compound & case & functional & remark & result \\
\hline
Ni cluster with 2 atoms on H-covered Si(111), at one H per top Si atom & lowest-energy configuration found, surface reaction allowed & r2SCAN+rVV10 & this method missed its lab check; an atom lies within the surface; includes the cost of raising sunken adatoms to the surface; it reacts with the surface, and a lower structure may well be missing & cluster binding energy per atom vs. separated adatoms on the surface (positive = bound) -0.21 eV \\
Rh_n (n = 2) on a fluorinated α-Al₂O₃(0001) slab with 15.3 bridging F per nm² & most stable structure located, not reacted with the substrate & HSE06+D3(BJ)//r2SCAN+rVV10 & the same calculation in r2SCAN+rVV10 missed its lab check; the flat form isn't level & cluster binding energy per atom vs. separated adatoms on the surface (positive = bound) 0.77 eV; adatom detachment energy (one atom, final state an isolated adatom) 1.54 eV; average binding energy per atom of the supported cluster, free-atom reference (positive = bound) 1.12 eV \\
a 6-atom Al cluster on bare InP(110) & lowest form found, unreacted with the surface & r2SCAN+rVV10 & this method missed its lab check; may include a change of the surface itself; rests on an intact structure that is metastable against reacting with the surface; the flat form isn't level & cluster binding energy per atom vs. separated adatoms on the surface (positive = bound) 0.56 eV; adatom detachment energy (one atom, final state an isolated adatom) 0.79 eV; E_f/atom, referenced to the bulk metal 0.60 eV; average binding energy per atom of the supported cluster, free-atom reference (positive = bound) 3.14 eV; dissociation energy into adsorbed 4-atom and 2-atom clusters 1.20 eV; dissociation energy into adsorbed 3-atom and 3-atom clusters 1.58 eV \\
adsorbed tungsten cluster of 3 atoms on single-layer WSe₂ & most stable structure located, not reacted with the substrate & PBEsol & the same calculation in r2SCAN+rVV10 missed its lab check; rests on an intact structure that is metastable against reacting with the surface & cluster binding energy per atom vs. separated adatoms on the surface (positive = bound) 2.91 eV; adatom detachment energy (one atom, final state an isolated adatom) 4.75 eV \\
4 Sn atoms clustered on an α-cristobalite SiO₂(101) surface having 4.9 single surface hydroxyls (one OH per Si) per nm² & most stable structure located, not reacted with the substrate & rev-vdW-DF2 & the same calculation in r2SCAN+rVV10 missed its lab check & cluster binding energy per atom vs. separated adatoms on the surface (positive = bound) 1.77 eV; dissociation energy into adsorbed 2-atom and 2-atom clusters 3.58 eV \\
Rh_2 on monolayer h-BN & most stable structure located, not reacted with the substrate & PBEsol & the same calculation in r2SCAN+rVV10 missed its lab check & cluster binding energy per atom vs. separated adatoms on the surface (positive = bound) 0.95 eV; adatom detachment energy (one atom, final state an isolated adatom) 1.91 eV; E_f/atom, referenced to the bulk metal 4.03 eV; average binding energy per atom of the supported cluster, free-atom reference (positive = bound) 2.65 eV \\
W_5 cluster on the clean Ti-terminated TiN(111) surface & most stable structure located, not reacted with the substrate & r2SCAN+rVV10 & this method missed its lab check; the program warned about an electronic state; the slab's magnetism may be an artefact & cluster binding energy per atom vs. separated adatoms on the surface (positive = bound) 1.28 eV; adatom detachment energy (one atom, final state an isolated adatom) 1.26 eV; E_f/atom, referenced to the bulk metal 1.67 eV; average binding energy per atom of the supported cluster, free-atom reference (positive = bound) 6.69 eV; dissociation energy into adsorbed 3-atom and 2-atom clusters 1.58 eV \\
Ta(110)-supported Sn2 cluster & most stable structure located, not reacted with the substrate & RPBE & the same calculation in r2SCAN+rVV10 missed its lab check & cluster binding energy per atom vs. separated adatoms on the surface (positive = bound) 0.14 eV; adatom detachment energy (one atom, final state an isolated adatom) 0.27 eV; average binding energy per atom of the supported cluster, free-atom reference (positive = bound) 3.72 eV \\